Simulation summary

The 13 O atoms (those within 4 Å of the defect) at an O vacancy holding one H (charge -1; as H on metal; the missing O was bonded to 2 In and 2 Zn; nearest metals In at 2.0 Å, Zn at 2.0 Å, In at 2.5 Å, Zn at 2.8 Å and Ga at 3.6 Å) in amorphous InGaZnO4 was studied in DFT-r2SCAN (remark: not checked against measurements; a learned potential made the glass; it may ionize in a larger cell; metals trap two of the electrons, and in HSE06 such forms are almost never as stable as charge +1; without the cell's charged background, about 0.2 eV higher per unit of positive charge), where its average initial-state O 1s BE shift vs. the same atoms in the defect-free cell equals 0.10 eV.